First-principles data

crystal & space group & case & method & calculated smallest direct gap [eV] \\
\hline
rhombohedral WSTe & R3m & - & HSE06@PBE & 2.014 \\
monoclinic AlTlPAs & Cm & constrained to the InAlPAs lattice & HSE06 & 1.031 \\